DFT results

With rev-vdW-DF2, we obtain for the surface reaction C₂H₄_ads → CH₂CH_ads + H_ads on single-crystal Ir(100) a C–H distance in the transition state, breaking bond of 1.47 Å, a transition-state imaginary-mode wavenumber with immobile slab atoms, sign dropped of 687 cm⁻¹, a net charge on the adsorbate at the saddle point (Bader partitioning) of -0.26 e and a ZPE correction to E_a,fwd of -0.19 eV.